{"compound": "(11-20) surface of α-AlF3", "system": "reaction Al* + 3 F* + 2 Hacac(g) → Al vacancy + AlF(acac)2(g) + 2 HF(g) at a top Al atom (originally bonded to 5 F), 1.39 nm² cell", "method": "RPBE//r²SCAN+rVV10", "remark": "r2SCAN+rVV10 missed its lab check on which materials etch", "overall reaction energy per atom removed [eV]": 1.72}